We ran HISS on AlB$_4$NP$_4$ (R3m) and found that its mean density of states in a window of roughly ±0.2 eV centred on E$_F$ is 0.071 states/eV per atom.

When CoCu5 (P2/m) is calculated with TM, the mean density of states in a window of roughly ±0.2 eV centred on E$_F$ is 0.500 states/eV per atom, the spin polarization around the Fermi energy is -38.30 % and the largest atomic spin magnetic moment is 1.472 μ_B.

When Y$_2$ZnIn (Fm$\bar{3}$m) is calculated with HSE12, the mean density of states in a window of roughly ±0.2 eV centred on E$_F$ is 0.459 states/eV per atom and the mean Fermi velocity ⟨v$_F$⟩ is 5.186 10⁵ m/s.

We ran WC on Ba$_4$Fe (Pm$\bar{3}$m) and found that its mean density of states in a window of roughly ±0.2 eV centred on E$_F$ is 1.077 states/eV per atom, its spin polarization around the Fermi energy is -21.17 % and its largest atomic spin magnetic moment is 2.668 μ_B.

When HfN (P6$_3$/mmc) is calculated with MS-PBEl, the mean density of states in a window of roughly ±0.2 eV centred on E$_F$ is 0.253 states/eV per atom.

We ran PBEsol+SOC on Fe (Fm$\bar{3}$m) (+2.4% shear strain between [001] and [110]) and found that its mean density of states in a window of roughly ±0.2 eV centred on E$_F$ is 1.634 states/eV per atom, its largest atomic spin magnetic moment is 0.406 μ_B and its largest magnitude of the atomic orbital moment μ$_L$ is 0.010 μ_B. Measurements on unstrained Fe (γ (fcc)) find an ordered moment of 0.7 μB (for Fe, precipitates in fcc copper, 1.5-4.6 K, neutron diffraction).

We ran r2SCAN on Ti2Te (P63/mmc) and found that its mean density of states in a window of roughly ±0.2 eV centred on E$_F$ is 0.714 states/eV per atom, its shear modulus (VRH average) is 57.52 GPa, its Hill Young's modulus E$_H$ is 144.4 GPa, its elastic stiffness coefficient c$_{11}$ is 143.3 GPa, its elastic stiffness coefficient c$_{12}$ is 54.55 GPa and its elastic stiffness coefficient c$_{13}$ is 73.76 GPa.

We ran LDA on CoVO$_4$ (Cmmm) (+2% biaxial strain in the (100) plane) and found that its mean density of states in a window of roughly ±0.2 eV centred on E$_F$ is 0.562 states/eV per atom.

We ran LAK on Fe2PtPdNi4 (Pmm2) and found that its mean density of states in a window of roughly ±0.2 eV centred on E$_F$ is 0.530 states/eV per atom, its spin polarization around the Fermi energy is -54.17 % and its largest atomic spin magnetic moment is 3.418 μ_B.

When ZrAu$_2$Al (P6$_3$/mmc) (-0.8% biaxial strain in the (0001) plane) is calculated with HSE06, the mean density of states in a window of roughly ±0.2 eV centred on E$_F$ is 0.374 states/eV per atom.

When NiSe$_2$ (C2/m) is calculated with HSE12, the mean density of states in a window of roughly ±0.2 eV centred on E$_F$ is 0.365 states/eV per atom.

When SrPdTl (P-62m) is calculated with MS0 (remark: doubtful), the mean density of states in a window of roughly ±0.2 eV centred on E$_F$ is 0.405 states/eV per atom.

When Mg2ScHg (I4/mmm) is calculated with r2SCAN+rVV10, the mean density of states in a window of roughly ±0.2 eV centred on E$_F$ is 0.367 states/eV per atom.

When La$_2$CrRu$_3$P$_4$ (P$\bar{4}$m2) is calculated with PBEsol (remark: doubtful), the mean density of states in a window of roughly ±0.2 eV centred on E$_F$ is 0.673 states/eV per atom.

When RuPt$_4$NiSi$_4$ (Amm2) is calculated with AM05 (remark: doubtful), the mean density of states in a window of roughly ±0.2 eV centred on E$_F$ is 0.419 states/eV per atom.

When Hf$_4$MgN$_2$Te (P$\bar{6}$m2) is calculated with LAK, the mean density of states in a window of roughly ±0.2 eV centred on E$_F$ is 0.425 states/eV per atom.

When RuPtNiAl (F$\bar{4}$3m) is calculated with AM05 (remark: doubtful: the average over energy may be far from the value at the Fermi level itself, and can even change the other way), the mean density of states in a window of roughly ±0.2 eV centred on E$_F$ is 1.467 states/eV per atom.

When Ba$_2$CdIn$_7$ (P$\bar{4}$m2) is calculated with rVV10, the mean density of states in a window of roughly ±0.2 eV centred on E$_F$ is 0.373 states/eV per atom.

We ran r2SCAN+D3(BJ) on PtTa$_2$S$_4$Se$_2$ (C2/m) and found that its mean density of states in a window of roughly ±0.2 eV centred on E$_F$ is 0.138 states/eV per atom.

We ran PBEsol on ZrTi$_3$Ge$_2$ (Fmm2) (+2.4% uniaxial strain along [100]) and found that its mean density of states in a window of roughly ±0.2 eV centred on E$_F$ is 0.690 states/eV per atom, its energy relative to the unstrained structure is 5.891 meV/atom and its uniaxial stress (+ tensile, − compressive) is 4.486 GPa.

When Co$_2$CuAl$_4$ (R$\bar{3}$m) is calculated with r2SCAN, the mean density of states in a window of roughly ±0.2 eV centred on E$_F$ is 0.302 states/eV per atom, the shear modulus (VRH average) is 92.63 GPa, the Hill Young's modulus E$_H$ is 230.4 GPa, the elastic stiffness coefficient c$_{11}$ is 293.9 GPa, the elastic stiffness coefficient c$_{12}$ is 102.3 GPa and the elastic stiffness coefficient c$_{13}$ is 72.11 GPa.

When Pd$_2$Co$_3$In$_3$ (P$\bar{6}$2m) (on the lattice of Pd2Au3In3) is calculated with r2SCAN (remark: doubtful), the mean density of states in a window of roughly ±0.2 eV centred on E$_F$ is 0.538 states/eV per atom.

We ran LDA on SrCdO2 (P4/mmm) and found that its mean density of states in a window of roughly ±0.2 eV centred on E$_F$ is 0.089 states/eV per atom.

We ran PBEsol on MnNiSn (P63/mmc) and found that its mean density of states in a window of roughly ±0.2 eV centred on E$_F$ is 0.695 states/eV per atom, its spin polarization around the Fermi energy is -35.22 %, its largest atomic spin magnetic moment is 3.127 μ_B, its magnetocrystalline anisotropy energy (positive for an easy axis) is 0.040 meV/atom, its uniaxial magnetocrystalline anisotropy constant K$_u$ (positive for easy axis) is 0.440 MJ/m³ and its atomic orbital magnetic moment (most magnetic element) is 0.012 μ_B.